{"formula": "Mn3Pt7", "sg": "C2/m, no. 12", "case": "[010] axis strained uniaxially by -2%", "xc": "PBEsol+DMFT", "calculated band gap Eg [eV]": 0.00}
{"formula": "CI2Se4", "sg": "Pna21, no. 33", "case": "at 2 gigapascals", "xc": "HSE06+D3", "lattice parameter a [Å]": 21.60, "b [Å]": 4.132, "unit cell dimension c [Å]": 8.535, "D_calc [g/cm3]": 5.072, "average nearest-neighbour interatomic distance [Å]": 2.169, "shortest bond length from I to its first coordination sphere [Å]": 2.649}
{"formula": "PbSnTe2", "sg": "P4/mmm, no. 123", "case": "biaxially strained by -0.75% in the (001) plane", "xc": "N12-SX", "calculated band gap Eg [eV]": 0.34}
{"formula": "Ag3POSe3", "sg": "Cm", "xc": "r2SCAN", "D_calc [g/cm3]": 5.538, "average nearest-neighbour interatomic distance [Å]": 2.147, "lattice parameter a [Å]": 8.944, "b [Å]": 7.903, "unit cell dimension c [Å]": 6.816, "β (conventional cell) [deg]": 130.9}